We ran PBEsol ΔSCF on r²SCAN+rVV10 geometries on a W atom (bonded to 6 F, and to N of the surface) of intact adsorbed WF6 on clean GaN(10-10) (coverage 1.01 × 10¹⁴ cm⁻²) (remark: its lab check passed, but had no case like this; partly dissociated, with a bond stretched by over 18%; its calibration, in a metal, may not carry over; less sure, as electrons probably drifted into a level that the hole pulls down; functionals disagree widely; less sure for a transition metal in a compound) and found that its W 4f7/2 core ionization energy (relative to the vacuum level of the surface with no adsorbate, calibrated using one experimental peak) is 40.89 eV.
When a W atom (bonded to 6 F) of intact adsorbed WF6 on fluorinated monoclinic HfO2(-111), with 18.3 F per nm² (coverage 0.76 per nm²) is calculated with HSE06 ΔSCF on r²SCAN+rVV10 geometries (remark: its lab check passed, but had no case like this; the surface is metastable, as it has a lower form; its calibration, in a metal, may not carry over; a bond of the surface opens; less sure, as electrons probably drifted into a level that the hole pulls down; functionals disagree widely; less sure for a transition metal in a compound), the W 4f7/2 core ionization energy (relative to the vacuum level of the surface with no adsorbate, calibrated using one experimental peak) is 46.37 eV.
We ran PBEsol ΔSCF on r²SCAN+rVV10 geometries on a surface W atom (bonded to 10 W, and to I of the adsorbate; level with the adsorbate-free surface's top heavy atom; one of 2 alike) beside intact adsorbed EtI on pristine W(110) (coverage 0.88 × 10¹⁴ cm⁻²) (remark: its lab check passed, but had no case like this; at best metastable, as a reacted form is lower) and found that its BE(W 4f7/2) relative to the Fermi edge with single-line experimental calibration is 31.22 eV and its W 4f7/2 binding energy shift relative to the substrate peak is -0.18 eV.
When a W atom (bonded to 1 O at 2.03 Å, 8 W at 2.58 to 3.26 Å and 1 Al at 3.22 Å; 2.1 Å from the defect's centre; in the electrode's outer plane) at an O vacancy (1.4 Å outside the electrode's outer plane) in a stack of amorphous Al2O3 between W(110) electrodes with 6.2 more O per nm² is calculated with LAK ΔSCF on r²SCAN geometries (remark: atoms' shifts narrowly missed their lab check; one small model of the interface; the stack has a lower, rebuilt form), the W 4f7/2 CEBE (zero at E_F, scale calibrated to one measured line) is 31.04 eV and the ΔBE of W 4f (reference: mean line inside the electrode, defect absent) is -0.15 eV.
We ran PBEsol ΔSCF on r²SCAN+rVV10 geometries on a W atom (bonded to 6 Cl, and to Rh of the surface) of intact adsorbed WCl6 on pristine Rh(111) (coverage 1.01 × 10¹⁴ cm⁻²) (remark: its lab check passed, but had no case like this; its calibration, in a metal, may not carry over; at best metastable, as a reacted form is lower; less sure for a transition metal in a compound) and found that its BE(W 4f7/2) relative to the Fermi edge with single-line experimental calibration is 32.43 eV.
We ran PBEsol ΔSCF on r²SCAN geometries on a W atom (bonded to 3 O at 2.07 to 2.29 Å and 6 W at 2.71 to 3.31 Å; bonded to the added O; in the electrode's outer plane) at interstitial O (1.3 Å outside the electrode's outer plane) in a stack of W(110)/a-HfO2/W(110) stack with 6.2 extra O atoms per nm² (remark: atoms' shifts narrowly missed their lab check; one small model of the interface; the stack has a lower, rebuilt form; includes a wider rearrangement of the stack) and found that its W 4f7/2 CEBE (zero at E_F, scale calibrated to one measured line) is 31.76 eV, its ΔBE of W 4f (reference: mean line inside the electrode, defect absent) is 0.63 eV, its W 4f initial-state shift with respect to the average binding energy in the electrode interior of the defect-free stack is 0.73 eV and its final-state contribution to the W 4f core-level shift relative to the mean line inside the electrode without the defect is -0.10 eV.
When a W atom (in F5W; bonded to 5 F, and to 2 Ge of the surface) of reacted WF6 (split into F5W (on Ge and Si) and F (on Si)) on clean Si0.5Ge0.5(100)-p(2×2) with buckled dimers (coverage 0.82 × 10¹⁴ cm⁻²) is calculated with r²SCAN ΔSCF on r²SCAN+rVV10 geometries (remark: its lab check passed, but had no case like this; one random arrangement of the alloy; its calibration, in a metal, may not carry over; other products may be lower; less sure, as electrons probably drifted into a level that the hole pulls down; less sure for a transition metal in a compound), the W 4f7/2 core ionization energy (relative to the vacuum level of the surface with no adsorbate, calibrated using one experimental peak) is 39.63 eV.
When a W atom (in C10H24N3W; bonded to 3 N, and to 3 N and Al of the surface) of reacted W(NtBu)2(NMe2)2 (split into C10H24N3W (on Al and N) and C2H6N (on Al)) on clean AlN(10-10) (coverage 0.59 × 10¹⁴ cm⁻²) is calculated with PBEsol ΔSCF on r²SCAN+rVV10 geometries (remark: its lab check passed, but had no case like this; its calibration, in a metal, may not carry over; other products may be lower; less sure, as electrons probably drifted into a level that the hole pulls down; less sure for a transition metal in a compound), the W 4f7/2 core ionization energy (relative to the vacuum level of the surface with no adsorbate, calibrated using one experimental peak) is 38.68 eV.
When a W atom (in F5W; bonded to 5 F, and to O of the surface) of the adsorbed product of the step O-H* + WF6 → O-WF5* + HF on GaAs (110) face with all top gallium sites singly occupied by OH and all top arsenic sites singly occupied by hydrogen (coverage 0.74 × 10¹⁴ cm⁻²) is calculated with PBEsol ΔSCF on r²SCAN+rVV10 geometries (remark: its lab check passed, but had no case like this; the surface is metastable, as it has a lower form; its calibration, in a metal, may not carry over; the product may have lower forms; less sure, as electrons probably drifted into a level that the hole pulls down; functionals disagree widely; less sure for a transition metal in a compound), the W 4f7/2 core ionization energy (relative to the vacuum level of the surface with no adsorbate, calibrated using one experimental peak) is 40.54 eV.